Computed values

Q: What does PBEsol+SOC give for LaFe2Si in R-3m?
A: The magnetization M is 0.68 μB/atom.

Q: What does HISS give for an isolated sheet of H2Cd2O3?
A: The calculated largest gap near EF is 3.283 eV and the calculated E_LUMO − E_HOMO is 3.283 eV.

Q: What does DFT (r2SCAN) give for the (110) tetragonal Al2IrRu3Ta2 surface in P4mm, no. 99 (6.5 Å film)?
A: The specific surface energy is 2.32 J/m^2.

Task: estimate the DFT (LDA) result for Sc7SnO12 in C2 (far pair) (remark: doubtful: it includes the strain energy of another functional's geometry).
Answer: pair binding energy (negative = bound) -0.954 eV

Q: What does RS-DDH give for a neutral oxygen vacancy (V_O) (next to 1 As and 1 Mn) in monoclinic H2MnAsO5 in C2/c, no. 15 (36-atom cell) (remark: not the ground state)?
A: The calculated largest gap near EF is 2.849 eV, the calculated E_LUMO − E_HOMO is 2.849 eV, the net μ_spin per cell is 16 μB and the largest local spin magnetic moment μ_spin is 3.483 μB.

Task: estimate the DFT (r2SCAN) result for Sr2Ta2O7 in Cmcm.
Answer: ΔHf -3.36 eV atom⁻¹

Q: What does SCAN+rVV10 give for a neutral silver vacancy (V_Ag) in orthorhombic GaCrAg2F8 in Cmmm, no. 65 (24-atom cell)?
A: The net μ_spin per cell is 5 μB and the largest local spin magnetic moment μ_spin is 2.734 μB.

Q: What does optB88-vdW give for the (110) surface of Pt3Sn4 in C2/m (8.0 Å film)?
A: The WF is 4.63 eV.